PdAl2 (Fm-3m) | r²SCAN | vibrational free energy (50 K): 38 meV/atom | vibrational free energy (100 K): 36 meV/atom | vibrational free energy (200 K): 21 meV/atom | vibrational free energy (298 K): -4 meV/atom | vibrational free energy (600 K): -121 meV/atom | vibrational free energy (1000 K): -336 meV/atom
PrMnGeO5 (#2) | r2SCAN+U | vibrational free energy (50 K): 68 meV/atom | vibrational free energy (100 K): 67 meV/atom | vibrational free energy (200 K): 58 meV/atom | vibrational free energy (298 K): 41 meV/atom | vibrational free energy (600 K): -44 meV/atom | vibrational free energy (1000 K): -213 meV/atom
geikielite (MgTiO3) (#148) | r²SCAN | vibrational free energy (50 K): 75 meV/atom | vibrational free energy (100 K): 74 meV/atom | vibrational free energy (200 K): 69 meV/atom | vibrational free energy (298 K): 57 meV/atom | vibrational free energy (600 K): -14 meV/atom | vibrational free energy (1000 K): -162 meV/atom
Sr3LaMnCrO8 (#38) | r2SCAN+U | vibrational free energy (50 K): 58 meV/atom | vibrational free energy (100 K): 57 meV/atom | vibrational free energy (200 K): 47 meV/atom | vibrational free energy (298 K): 29 meV/atom | vibrational free energy (600 K): -65 meV/atom | vibrational free energy (1000 K): -245 meV/atom
Ag2MnSnS4 (#82) | r²SCAN | vibrational free energy (50 K): 31 meV/atom | vibrational free energy (100 K): 25 meV/atom | vibrational free energy (200 K): 2 meV/atom | vibrational free energy (298 K): -32 meV/atom | vibrational free energy (600 K): -177 meV/atom | vibrational free energy (1000 K): -429 meV/atom
CuCo3Sn2S8 (#44) | r²SCAN | vibrational free energy (50 K): 43 meV/atom | vibrational free energy (100 K): 41 meV/atom | vibrational free energy (200 K): 28 meV/atom | vibrational free energy (298 K): 5 meV/atom | vibrational free energy (600 K): -105 meV/atom | vibrational free energy (1000 K): -310 meV/atom
Sc2AsTe (#194) | r²SCAN | vibrational free energy (50 K): 31 meV/atom | vibrational free energy (100 K): 28 meV/atom | vibrational free energy (200 K): 10 meV/atom | vibrational free energy (298 K): -19 meV/atom | vibrational free energy (600 K): -150 meV/atom | vibrational free energy (1000 K): -383 meV/atom
Ba3MgRh2O9 (#194) | r²SCAN | vibrational free energy (50 K): 56 meV/atom | vibrational free energy (100 K): 54 meV/atom | vibrational free energy (200 K): 42 meV/atom | vibrational free energy (298 K): 22 meV/atom | vibrational free energy (600 K): -77 meV/atom | vibrational free energy (1000 K): -265 meV/atom
Cu3PSe2S2 (#31) | r²SCAN | vibrational free energy (50 K): 35 meV/atom | vibrational free energy (100 K): 32 meV/atom | vibrational free energy (200 K): 13 meV/atom | vibrational free energy (298 K): -16 meV/atom | vibrational free energy (600 K): -146 meV/atom | vibrational free energy (1000 K): -377 meV/atom
Ba2AuScO6 (#225) | r²SCAN | vibrational free energy (50 K): 56 meV/atom | vibrational free energy (100 K): 54 meV/atom | vibrational free energy (200 K): 42 meV/atom | vibrational free energy (298 K): 22 meV/atom | vibrational free energy (600 K): -77 meV/atom | vibrational free energy (1000 K): -265 meV/atom
In2(C2O4)(SeO3)2·4H2O (P-1) | r2SCAN+rVV10 | vibrational free energy (50 K): 148 meV/atom | vibrational free energy (100 K): 146 meV/atom | vibrational free energy (200 K): 138 meV/atom | vibrational free energy (298 K): 123 meV/atom | vibrational free energy (600 K): 52 meV/atom | vibrational free energy (1000 K): -88 meV/atom
Zn2SiO4-V (Imma) | r²SCAN | vibrational free energy (50 K): 76 meV/atom | vibrational free energy (100 K): 75 meV/atom | vibrational free energy (200 K): 67 meV/atom | vibrational free energy (298 K): 52 meV/atom | vibrational free energy (600 K): -27 meV/atom | vibrational free energy (1000 K): -186 meV/atom
ZnTiN2 (#33) | r²SCAN | vibrational free energy (50 K): 72 meV/atom | vibrational free energy (100 K): 71 meV/atom | vibrational free energy (200 K): 63 meV/atom | vibrational free energy (298 K): 48 meV/atom | vibrational free energy (600 K): -33 meV/atom | vibrational free energy (1000 K): -195 meV/atom
Ba2S3 (I41md) | r2SCAN+rVV10 | vibrational free energy (50 K): 28 meV/atom | vibrational free energy (100 K): 22 meV/atom | vibrational free energy (200 K): -2 meV/atom | vibrational free energy (298 K): -36 meV/atom | vibrational free energy (600 K): -185 meV/atom | vibrational free energy (1000 K): -442 meV/atom
LaZn3N3 (#194) | r²SCAN | vibrational free energy (50 K): 50 meV/atom | vibrational free energy (100 K): 47 meV/atom | vibrational free energy (200 K): 34 meV/atom | vibrational free energy (298 K): 12 meV/atom | vibrational free energy (600 K): -96 meV/atom | vibrational free energy (1000 K): -295 meV/atom
MnTeO3 (#62) | r2SCAN+U | vibrational free energy (50 K): 56 meV/atom | vibrational free energy (100 K): 54 meV/atom | vibrational free energy (200 K): 43 meV/atom | vibrational free energy (298 K): 23 meV/atom | vibrational free energy (600 K): -77 meV/atom | vibrational free energy (1000 K): -265 meV/atom
cristobalite-type PON (#24) | r²SCAN | vibrational free energy (50 K): 115 meV/atom | vibrational free energy (100 K): 115 meV/atom | vibrational free energy (200 K): 110 meV/atom | vibrational free energy (298 K): 101 meV/atom | vibrational free energy (600 K): 46 meV/atom | vibrational free energy (1000 K): -74 meV/atom
KPt2S3 (#166) | r²SCAN | vibrational free energy (50 K): 38 meV/atom | vibrational free energy (100 K): 33 meV/atom | vibrational free energy (200 K): 15 meV/atom | vibrational free energy (298 K): -13 meV/atom | vibrational free energy (600 K): -141 meV/atom | vibrational free energy (1000 K): -370 meV/atom
La3BeCrS7 (P63) | r²SCAN | vibrational free energy (50 K): 40 meV/atom | vibrational free energy (100 K): 37 meV/atom | vibrational free energy (200 K): 21 meV/atom | vibrational free energy (298 K): -4 meV/atom | vibrational free energy (600 K): -123 meV/atom | vibrational free energy (1000 K): -340 meV/atom
Ca6MoO8 (#139) | r2SCAN+U | vibrational free energy (50 K): 58 meV/atom | vibrational free energy (100 K): 57 meV/atom | vibrational free energy (200 K): 50 meV/atom | vibrational free energy (298 K): 34 meV/atom | vibrational free energy (600 K): -53 meV/atom | vibrational free energy (1000 K): -225 meV/atom
BiScIn2O6 (R3) | r²SCAN | vibrational free energy (50 K): 56 meV/atom | vibrational free energy (100 K): 54 meV/atom | vibrational free energy (200 K): 43 meV/atom | vibrational free energy (298 K): 24 meV/atom | vibrational free energy (600 K): -74 meV/atom | vibrational free energy (1000 K): -259 meV/atom
NiPdGaF6 (#15) | r2SCAN+U | vibrational free energy (50 K): 50 meV/atom | vibrational free energy (100 K): 48 meV/atom | vibrational free energy (200 K): 35 meV/atom | vibrational free energy (298 K): 13 meV/atom | vibrational free energy (600 K): -93 meV/atom | vibrational free energy (1000 K): -291 meV/atom
NiSnF6 (#148) | r2SCAN+U | vibrational free energy (50 K): 54 meV/atom | vibrational free energy (100 K): 52 meV/atom | vibrational free energy (200 K): 41 meV/atom | vibrational free energy (298 K): 21 meV/atom | vibrational free energy (600 K): -79 meV/atom | vibrational free energy (1000 K): -268 meV/atom
VCr2C (#63) | r²SCAN | vibrational free energy (50 K): 62 meV/atom | vibrational free energy (100 K): 61 meV/atom | vibrational free energy (200 K): 53 meV/atom | vibrational free energy (298 K): 38 meV/atom | vibrational free energy (600 K): -46 meV/atom | vibrational free energy (1000 K): -213 meV/atom
EuCu2Ge2 (#139) | r²SCAN | vibrational free energy (50 K): 25 meV/atom | vibrational free energy (100 K): 21 meV/atom | vibrational free energy (200 K): -2 meV/atom | vibrational free energy (298 K): -35 meV/atom | vibrational free energy (600 K): -182 meV/atom | vibrational free energy (1000 K): -436 meV/atom
MgSnBi2 (#122) | r2SCAN+rVV10 | vibrational free energy (50 K): 20 meV/atom | vibrational free energy (100 K): 11 meV/atom | vibrational free energy (200 K): -20 meV/atom | vibrational free energy (298 K): -63 meV/atom | vibrational free energy (600 K): -237 meV/atom | vibrational free energy (1000 K): -529 meV/atom
La6Mg22Al (Fm-3m) | r²SCAN | vibrational free energy (50 K): 29 meV/atom | vibrational free energy (100 K): 25 meV/atom | vibrational free energy (200 K): 5 meV/atom | vibrational free energy (298 K): -26 meV/atom | vibrational free energy (600 K): -163 meV/atom | vibrational free energy (1000 K): -406 meV/atom
BaP3 (#12) | r²SCAN | vibrational free energy (50 K): 40 meV/atom | vibrational free energy (100 K): 37 meV/atom | vibrational free energy (200 K): 20 meV/atom | vibrational free energy (298 K): -7 meV/atom | vibrational free energy (600 K): -130 meV/atom | vibrational free energy (1000 K): -352 meV/atom
Li4WO5 (#2) | r²SCAN | vibrational free energy (50 K): 72 meV/atom | vibrational free energy (100 K): 72 meV/atom | vibrational free energy (200 K): 65 meV/atom | vibrational free energy (298 K): 52 meV/atom | vibrational free energy (600 K): -24 meV/atom | vibrational free energy (1000 K): -180 meV/atom
O3-type NaFeO2 | r2SCAN+U | vibrational free energy (50 K): 61 meV/atom | vibrational free energy (100 K): 60 meV/atom | vibrational free energy (200 K): 52 meV/atom | vibrational free energy (298 K): 37 meV/atom | vibrational free energy (600 K): -47 meV/atom | vibrational free energy (1000 K): -216 meV/atom
NaCa2IO6 (P21/c) | r²SCAN | vibrational free energy (50 K): 66 meV/atom | vibrational free energy (100 K): 65 meV/atom | vibrational free energy (200 K): 56 meV/atom | vibrational free energy (298 K): 40 meV/atom | vibrational free energy (600 K): -47 meV/atom | vibrational free energy (1000 K): -216 meV/atom
Cd2Si2As3P (#5) | r²SCAN | vibrational free energy (50 K): 39 meV/atom | vibrational free energy (100 K): 35 meV/atom | vibrational free energy (200 K): 17 meV/atom | vibrational free energy (298 K): -11 meV/atom | vibrational free energy (600 K): -138 meV/atom | vibrational free energy (1000 K): -364 meV/atom